F incorporated on the Se sublattice in orthorhombic SrAl₂Se₄ (Cccm, orthorhombic) (8l site at (0.24, 0.92, 0)) was studied in r²SCAN+rVV10 with HSE06 band edges, where its transition level above valence band (+1/0) equals 2.63 eV, its transition level below conduction band (+1/0) equals 1.46 eV, its transition level above valence band (0/-1) equals 2.70 eV and its transition level below conduction band (0/-1) equals 1.40 eV. Interstitial H in rhombohedral molybdenum disulfide (Δμ at the growth limit of lowest defect ΔH_f) was studied in r²SCAN+rVV10 with HSE06 band edges, where its formation energy with Fermi level in mid gap equals 2.06 eV.